Calculated properties

Within a mean-field microkinetic model on r2SCAN+rVV10//rev-vdW-DF2 (worse than guessing on published processes), thermal-mode ALD Ru on Ru(0001) (precursor: Ru(1,3-CHD)(CO)3, co-reactant: HCHO) (doses: 10 Pa for 2 s then 100 Pa for 10 s, with 5 s purges, chd: 1,3-cyclohexadiene) (remark: this model missed its lab check; the model has no sink for the precursor's carbon, so any that stays limits growth; no growth of Ru, with solid C favoured; that may be false, as this functional puts deposition too far uphill; a gap in growth may be false, as a full layer can jam in the model) is found to have a net per-cycle Ru growth at 300 °C of 0.00 atoms/nm².